Compound, System, Theory, Remark, Mean bond length ⟨r⟩ of the stretching bonds [Å]
OH-terminated α-cristobalite SiO2(101) with 4.9 single Si-OH groups per nm², "band of the O-H stretch of weakly hydrogen-bonded OH bonded to Si and Y (one mode per cell) at the reacting site after the step Y-O-H* + HfCl4 → Y-O-HfCl3* + HCl (earlier: YCp3 binds at O-H and loses Cp as CpH, then H2O replaces the grafted group's Cp with OH, releasing CpH (twice)), 1.6 nm² supercell", DFT-PBEsol, "another conformer than in r2SCAN+rVV10; one OH had gained or lost an atom beforehand, which the equation doesn't show; the product may have lower forms", 0.991